* ZrZnSb2 (Amm2, no. 38): r²SCAN electrons per atom (filled shells, Zr 4d) 3.3, band centre from the Fermi level (filled shells, Zr 4d) -2.05 eV, electrons per atom (filled shells, Zn 3d) 9.9, band centre from the Fermi level (filled shells, Zn 3d) -7.36 eV, electrons per atom (filled shells, Sb 5s) 1.7, band centre from the Fermi level (filled shells, Sb 5s) -9.28 eV
* Mo2Mn21C6 (Fm-3m): r²SCAN electrons per atom (filled shells, Mo 4d) 5.4, band centre from the Fermi level (filled shells, Mo 4d) -2.76 eV, electrons per atom (filled shells, Mn 3d) 5.7, band centre from the Fermi level (filled shells, Mn 3d) -2.70 eV, electrons per atom (filled shells, C 2p) 3.5, band centre from the Fermi level (filled shells, C 2p) -5.28 eV
* ScNb4Te8 (P63/mmc): r2SCAN+rVV10 electrons per atom (filled shells, Sc 3d) 1.8, band centre from the Fermi level (filled shells, Sc 3d) -2.86 eV, electrons per atom (filled shells, Nb 4d) 4.4, band centre from the Fermi level (filled shells, Nb 4d) -2.27 eV, electrons per atom (filled shells, Te 5s) 1.7, band centre from the Fermi level (filled shells, Te 5s) -11.53 eV
* Rb2CdBr3Cl (Immm, no. 71): r2SCAN+rVV10 electrons per atom (filled shells, Rb 4p) 6.0, band centre from the valence band top (filled shells, Rb 4p) -9.09 eV, electrons per atom (filled shells, Cd 4d) 10, band centre from the valence band top (filled shells, Cd 4d) -6.93 eV, electrons per atom (filled shells, Br 4p) 5.7, band centre from the valence band top (filled shells, Br 4p) -0.86 eV
* Ni2CoAl (F-43m, no. 216): r²SCAN electrons per atom (filled shells, Ni 3d) 8.8, band centre from the Fermi level (filled shells, Ni 3d) -2.23 eV, electrons per atom (filled shells, Co 3d) 7.8, band centre from the Fermi level (filled shells, Co 3d) -2.74 eV, electrons per atom (filled shells, Al 3p) 2.7, band centre from the Fermi level (filled shells, Al 3p) -4.07 eV
* Ac2NBr3 (Ibam, no. 72): r2SCAN+rVV10 electrons per atom (filled shells, Br 4p) 5.3, band centre from the valence band top (filled shells, Br 4p) -2.58 eV
* KAc2PaSe6 (R3, no. 146): r2SCAN+rVV10 electrons per atom (filled shells, K 3p) 6.0, band centre from the valence band top (filled shells, K 3p) -12.65 eV, electrons per atom (filled shells, Ac 6d) 1.7, electrons per atom (filled shells, Ac 5f) 0.4, band centre from the valence band top (filled shells, Ac 5f) -2.00 eV, electrons per atom (filled shells, Pa 6d) 2.7
* CaPt2Ga2 (I4/mmm): r²SCAN electrons per atom (filled shells, Pt 5d) 9.0, band centre from the Fermi level (filled shells, Pt 5d) -3.80 eV, electrons per atom (filled shells, Ga 4s) 1.3, band centre from the Fermi level (filled shells, Ga 4s) -7.14 eV, electrons per atom (filled shells, Ga 4p) 2.5, band centre from the Fermi level (filled shells, Ga 4p) -3.49 eV
* Cu3ZnGe (P-1, no. 2): r²SCAN electrons per atom (filled shells, Cu 3d) 9.8, band centre from the Fermi level (filled shells, Cu 3d) -3.43 eV, electrons per atom (filled shells, Zn 3d) 10, band centre from the Fermi level (filled shells, Zn 3d) -7.84 eV, electrons per atom (filled shells, Ge 4s) 1.6, band centre from the Fermi level (filled shells, Ge 4s) -8.91 eV
* Ca3TaO6 (R-3): r²SCAN electrons per atom (filled shells, Ta 5d) 2.3, band centre from the Fermi level (filled shells, Ta 5d) -3.05 eV, electrons per atom (filled shells, O 2p) 5.1, band centre from the Fermi level (filled shells, O 2p) -1.57 eV
* Na3InPa2Te6 (C2/m): r2SCAN+rVV10 electrons per atom (filled shells, Te 5s) 1.7, band centre from the valence band top (filled shells, Te 5s) -11.17 eV, electrons per atom (filled shells, Te 5p) 4.5, band centre from the valence band top (filled shells, Te 5p) -2.77 eV
* Y2Sc4Al3N3 (C2/c, no. 15): r²SCAN electrons per atom (filled shells, Y 4d) 1.8, band centre from the Fermi level (filled shells, Y 4d) -2.34 eV, electrons per atom (filled shells, Sc 3d) 1.6, band centre from the Fermi level (filled shells, Sc 3d) -2.48 eV, electrons per atom (filled shells, Al 3p) 2.5, band centre from the Fermi level (filled shells, Al 3p) -2.31 eV
* WMoRuRh (Pmmm, no. 47): r²SCAN electrons per atom (filled shells, Rh 4d) 8.1, band centre from the Fermi level (filled shells, Rh 4d) -3.17 eV
* CsBaSbSe4 (P2_1/m, no. 11): r2SCAN+rVV10 electrons per atom (filled shells, Cs 5p) 6.0, band centre from the valence band top (filled shells, Cs 5p) -7.76 eV, electrons per atom (filled shells, Ba 5p) 6.0, band centre from the valence band top (filled shells, Ba 5p) -12.24 eV, electrons per atom (filled shells, Sb 5s) 1.4, band centre from the valence band top (filled shells, Sb 5s) -10.28 eV
* TaRhIrPt (Pmmm, no. 47): r²SCAN electrons per atom (filled shells, Pt 5d) 8.8, band centre from the Fermi level (filled shells, Pt 5d) -4.52 eV
* Ba3Sc2H2O5 (I4/mmm): r²SCAN electrons per atom (filled shells, Ba 5p) 5.9, band centre from the valence band top (filled shells, Ba 5p) -10.87 eV, electrons per atom (filled shells, Sc 3d) 1.3, band centre from the valence band top (filled shells, Sc 3d) -1.99 eV, electrons per atom (filled shells, O 2p) 5.2, band centre from the valence band top (filled shells, O 2p) -1.51 eV